Simulation summary

gas-phase reaction Al(CH3CH(CH2)CH3)2(CH3) → Al(CH3CH(CH2)CH3)(CH3) + CH3CH(CH2)CH3 by ωB97M-V//PBE0-D3(BJ) (remark: not checked against measurements) → ΔHr(T = 298 K) 340.4 kJ/mol